DFT results

| formula | system | theory | N-Ga distance at the transition state (a bond that the reaction forms) [Å] | H-N distance at the transition state (a bond that the reaction forms) [Å] | N-H distance at the transition state (a bond that the reaction breaks) [Å] | lower bound on the transition state's imaginary frequency [cm-1] |
|---|---|---|---|---|---|---|
| In-substituted bare GaN(10-10) (single In, nearest same-type top-layer site not bonded to the reaction site) | reaction NH3(g) → NH2* + H* (dissociative adsorption; NH2 goes to the Ga atom and H to the N atom) at two bonded surface atoms (bare Ga and bare N), 1.32 nm² cell | r2SCAN+rVV10 | 1.99 | 1.40 | 1.27 | 1366 |
| clean GaN(10-10), strained by +3.0% in its plane | reaction NH3(g) → NH2* + H* (dissociative adsorption; NH2 goes to the Ga atom and H to the N atom) at two bonded surface atoms (bare Ga and bare N), 1.40 nm² cell | r2SCAN+rVV10 | 1.98 | 1.40 | 1.27 | 1356 |